First-principles data

We ran DFT (PBEsol) on BaSrPb2Se4 (P2/m) and found that its bulk modulus is 48 GPa.
When tetragonal PbB<sub>2</sub>Te<sub>4</sub> (I422, tetragonal) is calculated with MACE-MPA-0 (machine-learned potential), the bulk modulus is 31 GPa.
We ran r2SCAN meta-GGA on rhombohedral PbSrSTe (R3m, rhombohedral) and found that its bulk modulus is 44 GPa.
When cubic Mo<sub>3</sub>Pd (Pm-3n, cubic) (lattice fixed to that of Nb<sub>3</sub>Pd) is calculated with SevenNet-0 (machine-learned potential), the bulk modulus is 150 GPa.
When Pb3Ge5Se2Te6 (Cm) is calculated with PET-OMat-S (machine-learned potential), the bulk modulus is 28 GPa.
When rhombohedral BeZn<sub>6</sub>Te<sub>7</sub> (R3, rhombohedral) is calculated with PET-OMAD-S (machine-learned potential), the bulk modulus is 50 GPa.
When orthorhombic TeOI<sub>2</sub> (Pmmn, orthorhombic) is calculated with r2SCAN+D3(BJ), the bulk modulus is 15 GPa.
When orthorhombic Pt<sub>3</sub>Ag<sub>7</sub> (Amm2, orthorhombic) is calculated with EAM (force field), the bulk modulus is 132 GPa.
When orthorhombic V<sub>2</sub>Cu<sub>3</sub>Pd<sub>3</sub> (Fmmm, orthorhombic) is calculated with r2SCAN meta-GGA, the bulk modulus is 156 GPa.
We ran SevenNet-l3i5 (machine-learned potential) on hexagonal UAgSi (P6<sub>3</sub>/mmc, hexagonal) and found that its bulk modulus is 123 GPa.
When rhombohedral Cd<sub>6</sub>Cu (R-3, rhombohedral) (lattice fixed to that of Ag<sub>6</sub>Cu) is calculated with DFT (PBEsol), the bulk modulus is 173 GPa.
We ran PET-OMat-S (machine-learned potential) on monoclinic Fe<sub>4</sub>Pt<sub>3</sub>Pd (C2/m, monoclinic) and found that its bulk modulus is 217 GPa.